crystal & symmetry & system & method & remark & result \\
\hline
tetragonal YCo$_{2}$SiP & I4mm & - & PBEsol & - & electronic density of states near the Fermi level (within about 0.4 eV) 0.679 states/eV per atom; spin polarisation of the electronic states near the Fermi level 8.38 %; largest local spin magnetic moment μ$_{spin}$ 0.215 Bohr magnetons \\
cubic BaFeAl$_{3}$ & Pm$\bar{3}$m & Os$_\text{Fe}$ center, 1 in 7 & r²SCAN & - & ΔE$_{sub}$ -1.50 eV \\
monoclinic YNbSe$_{4}$ & C2/c & - & PBEsol & - & E$_{form}$ -1.11 eV atom⁻¹ \\
monoclinic Hf$_{2}$Zr$_{2}$S$_{5}$Se$_{3}$ & Pm & neutral S$_\text{Se}$ center (site 3 of 3), 24-atom cell, from the pure elements & revTPSS & doubtful: it includes the strain energy of another functional's geometry & formation energy -0.33 eV \\
tetragonal Ba$_{2}$SnBi$_{2}$ & P4/mbm & (100) slab, 8.4 Å film & r²SCAN+SOC & doubtful & electronic density of states near the Fermi level (within about 0.2 eV) 0.630 states/eV per atom \\
Ni2B & I4/mcm & Al substituting for B, 6.25% Al & r²SCAN & - & electronic density of states near the Fermi level (within about 0.4 eV) 0.630 states/eV per atom \\
Ruddlesden–Popper NaLaTiO$_{4}$ & - & (100) slab, 9.4 Å film & HSE12s & - & calculated band gap 4.53 eV \\
triclinic Ba$_{2}$Se$_{3}$S & P1 & Bi$_\text{Se}$ center (site 2 of 3), 1 in 18 & WC & doubtful: it includes the strain energy of another functional's geometry & ΔE$_{sub}$ 1.03 eV \\
tetragonal Sr$_{2}$Ir$_{4}$ZnSn$_{3}$ & P$\bar{4}$m2 & neutral Vac$_\text{Sr}$ center, 30-atom cell & r²SCAN & - & electronic density of states near the Fermi level (within about 0.4 eV) 0.386 states/eV per atom \\
Hf2O & Pnnm & - & HSEsol & - & electronic density of states near the Fermi level (within about 0.4 eV) 0.234 states/eV per atom \\
Y4Co2Ni6SiGe7 & I-42m & - & r²SCAN & - & E$_{form}$ -0.72 eV atom⁻¹ \\
orthorhombic TiV$_{2}$Si$_{6}$ & C222 & Nb$_\text{V}$ center, 1 in 8 & PBEsol & - & ΔE$_{sub}$ -0.10 eV \\